DFT results

Task: estimate the TASK result for a Ga vacancy near the interface of Al2SiO5 on GaN(0001) (6.1 Å into the GaN from interface 1, the Ga face, (0001), of GaN against Al2SiO5, at a site bonded to 4 N) (remark: one site in one model; the same calculation in HSE06 missed its lab check).
Answer: spacing of the (q/q−1) and (q+1/q) charge transition levels, U_eff = ε(q/q−1) − ε(q+1/q), at q = -1 0.44 eV and spacing of the (q/q−1) and (q+1/q) charge transition levels, U_eff = ε(q/q−1) − ε(q+1/q), at q = -2 0.43 eV

Q: What does TASK give for a C vacancy near the SiO2/4H-SiC(1-100) interface (2.0 Å into the 4H-SiC from interface 1, at a site bonded to 4 Si) (remark: one site in one model; the defect moves or rebonds away from this site; the same calculation in HSE06 missed its lab check)?
A: The spacing of the (q/q−1) and (q+1/q) charge transition levels, U_eff = ε(q/q−1) − ε(q+1/q), at q = 0 is 1.14 eV.

Task: estimate the TASK result for oxygen vacancy near the a-La2O3/a-HfO2 interface (2.3 Å into the amorphous La2O3 from interface 1, at a site bonded to 4 La) (remark: one site in one model; includes a wider rearrangement of the stack; a lower structure may be missing; the same calculation in HSE06 missed its lab check).
Answer: spacing of the (q/q−1) and (q+1/q) charge transition levels, U_eff = ε(q/q−1) − ε(q+1/q), at q = +1 -0.07 eV

Q: What does HSE give for an N vacancy near the interface of Si3N4 on GaN(1-100) (3.5 Å into the amorphous Si3N4 from interface 2, at a site bonded to 3 Si) (remark: one site in one model; the defect moves or rebonds away from this site; this method missed its lab check)?
A: The spacing of the (q/q−1) and (q+1/q) charge transition levels, U_eff = ε(q/q−1) − ε(q+1/q), at q = 0 is -0.78 eV.

Q: What does HSE give for interstitial hydrogen near the interface of a HfO2 layer on In-terminated InAs(001) (2.1 Å into the InAs from interface 1, the upper cation-terminated (001) face of InAs against HfO2, bonded to 1 As at charge +1, bonded to 1 In at charge -1) (remark: one site in one model; this method missed its lab check)?
A: The spacing of the (q/q−1) and (q+1/q) charge transition levels, U_eff = ε(q/q−1) − ε(q+1/q), at q = 0 is -0.31 eV.

Task: estimate the HSE result for a near-interface Ga vacancy, HfO2 on (0001) GaN (3.5 Å into the GaN from interface 1, the Ga face, (0001), of GaN against HfO2, at a site bonded to 4 N) (remark: one site in one model; this method missed its lab check).
Answer: spacing of the (q/q−1) and (q+1/q) charge transition levels, U_eff = ε(q/q−1) − ε(q+1/q), at q = -2 0.48 eV

Q: What does TASK give for O interstitial near the interfaces of HfO2 on SiO2 on Si(110) (1.6 Å into the amorphous HfO2 from interface 3, the second interface of SiO2 with HfO2, bonded to 2 Hf + 1 O at charge 0, bonded to 3 Hf at charge -2) (remark: one site in one model; the defect moves or rebonds away from this site; its depth differs with its charge; the same calculation in HSE06 missed its lab check)?
A: The spacing of the (q/q−1) and (q+1/q) charge transition levels, U_eff = ε(q/q−1) − ε(q+1/q), at q = -1 is -0.68 eV.

Q: What does HSE give for Ga substituting for Si near the a-SiO2/a-InGaZnO4 interface (1.0 Å into the amorphous SiO2 from interface 2, at a site bonded to 4 O) (remark: one site in one model; involves a charge at which the stack's own anions bond to each other; this method missed its lab check)?
A: The spacing of the (q/q−1) and (q+1/q) charge transition levels, U_eff = ε(q/q−1) − ε(q+1/q), at q = 0 is -0.94 eV.

Q: What does r2SCAN+rVV10 give for a W vacancy near the interface of amorphous HfO2 on monolayer WSe2 (3.2 Å into the monolayer WSe2 from interface 2, at a site bonded to 6 Se) (remark: one site in one model; the carrier is trapped on other atoms nearby; a broken-symmetry spin state; the same calculation in HSE06 missed its lab check)?
A: The spacing of the (q/q−1) and (q+1/q) charge transition levels, U_eff = ε(q/q−1) − ε(q+1/q), at q = -1 is 0.40 eV.

Q: What does r²SCAN give for oxygen vacancy near the a-ZrO2/a-SiO2 interface (2.0 Å into the amorphous ZrO2 from interface 2, at a site bonded to 3 Zr) (remark: one site in one model; not converged with the cell's size; a lower structure may be missing; the same calculation in HSE06 missed its lab check)?
A: The spacing of the (q/q−1) and (q+1/q) charge transition levels, U_eff = ε(q/q−1) − ε(q+1/q), at q = +1 is -0.34 eV.

Task: estimate the HISS result for N substituting for O near the interface of Al2O3 on GaN(0001) (1.1 Å into the amorphous Al2O3 from interface 1, the Ga face, (0001), of GaN against Al2O3, at a site bonded to 2 Al + 1 Ga) (remark: one site in one model; includes a wider rearrangement of the stack; not converged with the cell's size; its depth differs with its charge; the same calculation in HSE06 missed its lab check).
Answer: spacing of the (q/q−1) and (q+1/q) charge transition levels, U_eff = ε(q/q−1) − ε(q+1/q), at q = +3 0.24 eV and spacing of the (q/q−1) and (q+1/q) charge transition levels, U_eff = ε(q/q−1) − ε(q+1/q), at q = +2 1.10 eV

Task: estimate the TASK result for Ga vacancy near the pseudomorphic Al0.5Ga0.5N/GaN(0001) interface (1.0 Å into the Al0.5Ga0.5N from interface 2, the N face, (000-1), of GaN against Al0.5Ga0.5N, at a site bonded to 4 N) (remark: one site in one model; the same calculation in HSE06 missed its lab check).
Answer: spacing of the (q/q−1) and (q+1/q) charge transition levels, U_eff = ε(q/q−1) − ε(q+1/q), at q = -1 0.50 eV and spacing of the (q/q−1) and (q+1/q) charge transition levels, U_eff = ε(q/q−1) − ε(q+1/q), at q = -2 0.33 eV

Task: estimate the HISS result for (O2)_i in a-GaZnO (Ga:Zn = 2:1) (at a site beside a void where it rests at charge 0 as a triplet O2 molecule, with O bonded to no metal, and O bonded to no metal) (remark: a learned potential made the glass; not checked against measurements, and a related check on crystals missed; one site in one model).
Answer: effective correlation energy U_eff -1.02 eV

Q: What does HSE give for N substituting for O near the interface of Al2O3 on Al0.25Ga0.75N(0001) (2.9 Å into the amorphous Al2O3 from interface 2, the N face, (000-1), of Al0.25Ga0.75N against Al2O3, at a site bonded to 3 Al) (remark: one site in one model; includes a wider rearrangement of the stack; not converged with the cell's size; its depth differs with its charge; this method missed its lab check)?
A: The spacing of the (q/q−1) and (q+1/q) charge transition levels, U_eff = ε(q/q−1) − ε(q+1/q), at q = +2 is 1.28 eV.

Task: estimate the TASK result for a Si vacancy near the SiO2/Si(111) interface (4.7 Å into the Si from interface 2, at a site bonded to 4 Si) (remark: one site in one model; a nearby site is lower; a lower state of another sort isn't counted; includes a wider rearrangement of the stack; its rebonding leaves an atom further out short of a bond; not converged with the cell's size; the same calculation in HSE06 missed its lab check).
Answer: spacing of the (q/q−1) and (q+1/q) charge transition levels, U_eff = ε(q/q−1) − ε(q+1/q), at q = +1 0.40 eV

Task: estimate the TASK result for an As vacancy near the interface of Al0.25Ga0.75As strained in-plane to the GaAs(001) lattice (3.5 Å into the GaAs from interface 1, at a site bonded to 4 Ga) (remark: one site in one model; the same calculation in HSE06 missed its lab check).
Answer: spacing of the (q/q−1) and (q+1/q) charge transition levels, U_eff = ε(q/q−1) − ε(q+1/q), at q = +2 -0.34 eV, spacing of the (q/q−1) and (q+1/q) charge transition levels, U_eff = ε(q/q−1) − ε(q+1/q), at q = +1 1.07 eV and spacing of the (q/q−1) and (q+1/q) charge transition levels, U_eff = ε(q/q−1) − ε(q+1/q), at q = 0 -0.09 eV

Q: What does HISS give for interstitial O near the interface of amorphous La2O3 on amorphous SiO2 (3.2 Å into the amorphous La2O3 from interface 1, bonded to 4 La + 1 O at charge +2, bonded to 4 La at charge -2) (remark: one site in one model; includes a wider rearrangement of the stack; the defect moves or rebonds away from this site; not converged with the cell's size; the same calculation in HSE06 missed its lab check)?
A: The spacing of the (q/q−1) and (q+1/q) charge transition levels, U_eff = ε(q/q−1) − ε(q+1/q), at q = +1 is -1.17 eV.

Task: estimate the HSE result for an O vacancy near the interface of Al2O3/SiO2 on Si(001) (2.6 Å into the amorphous SiO2 from interface 4, the lower (001) face of Si against SiO2, at a site bonded to 2 Si) (remark: one site in one model; the defect moves or rebonds away from this site; this method missed its lab check).
Answer: spacing of the (q/q−1) and (q+1/q) charge transition levels, U_eff = ε(q/q−1) − ε(q+1/q), at q = +1 -1.00 eV

Q: What does HISS give for an interface-adjacent O interstitial in the SiO2/GaN(1-100) heterostructure (0.7 Å into the amorphous SiO2 from interface 1, bonded to 2 Ga + 1 Si at charge +2, bonded to 1 Ga + 1 Si at charge -2) (remark: one site in one model; includes a wider rearrangement of the stack; the defect moves or rebonds away from this site; the same calculation in HSE06 missed its lab check)?
A: The spacing of the (q/q−1) and (q+1/q) charge transition levels, U_eff = ε(q/q−1) − ε(q+1/q), at q = +1 is -0.03 eV and the spacing of the (q/q−1) and (q+1/q) charge transition levels, U_eff = ε(q/q−1) − ε(q+1/q), at q = 0 is 2.23 eV.

Q: What does DD-PBE0 give for N occupying the oxygen site in amorphous 1:4:1 In-Ga-Zn oxide (mean over sites) (remark: a learned potential made the glass; not checked against measurements, and a related check on crystals missed; a single hole may be bound too weakly)?
A: The effective correlation energy U_eff is 0.04 eV.

Task: estimate the HSE result for Ga vacancy near the pseudomorphic Al0.25Ga0.75N/GaN(0001) interface (3.5 Å into the Al0.25Ga0.75N from interface 2, the N face, (000-1), of GaN against Al0.25Ga0.75N, at a site bonded to 4 N) (remark: one site in one model; this method missed its lab check).
Answer: spacing of the (q/q−1) and (q+1/q) charge transition levels, U_eff = ε(q/q−1) − ε(q+1/q), at q = -1 0.35 eV and spacing of the (q/q−1) and (q+1/q) charge transition levels, U_eff = ε(q/q−1) − ε(q+1/q), at q = -2 0.41 eV

Task: estimate the r2SCAN+rVV10 result for an O vacancy near the interface of amorphous SiO2 on monolayer MoS2 (6.1 Å into the amorphous SiO2 from interface 1, at a site bonded to 2 Si) (remark: one site in one model; the same calculation in HSE06 missed its lab check).
Answer: spacing of the (q/q−1) and (q+1/q) charge transition levels, U_eff = ε(q/q−1) − ε(q+1/q), at q = +1 -0.27 eV

Task: estimate the r²SCAN result for a Ge vacancy near the interface of SiO2 on Si0.5Ge0.5(001) strained to Si (9.0 Å into the Si0.5Ge0.5 from interface 2, at a site bonded to 2 Ge + 2 Si) (remark: one site in one model; a nearby site is lower; a lower state of another sort isn't counted; not converged with the cell's size; the same calculation in HSE06 missed its lab check).
Answer: spacing of the (q/q−1) and (q+1/q) charge transition levels, U_eff = ε(q/q−1) − ε(q+1/q), at q = 0 0.35 eV and spacing of the (q/q−1) and (q+1/q) charge transition levels, U_eff = ε(q/q−1) − ε(q+1/q), at q = -1 0.27 eV

Task: estimate the HSE result for interstitial oxygen near the interface between amorphous HfO2 and the underlying amorphous Al2O3 (0.1 Å into the amorphous Al2O3 from interface 2, bonded to 1 Al + 2 Hf + 1 O at charge 0, bonded to 1 Al + 2 Hf at charge -2) (remark: one site in one model; not converged with the cell's size; this method missed its lab check).
Answer: spacing of the (q/q−1) and (q+1/q) charge transition levels, U_eff = ε(q/q−1) − ε(q+1/q), at q = -1 -0.56 eV